DFT results

compound  symmetry  case  method  result
Pb3CdSnTe5  R3m  R3m order with 7% unlike pairs  HSE06  computed energy gap 0.46 eV
hexagonal Ti₂Se₃Te  P-6m2  -  HSE06  computed energy gap 0.00 eV
Hf3VCo4  P4/mmm  -  HSEsol  N(E) within ~0.2 eV of EF 0.304 states/eV per atom; spin polarization ratio near the Fermi energy 48.25 %; highest spin moment of any atom 1.646 μB
hexagonal Hf₆RhIn₂  P-62m  -  r²SCAN  volume per atom 21.1 A^3/atom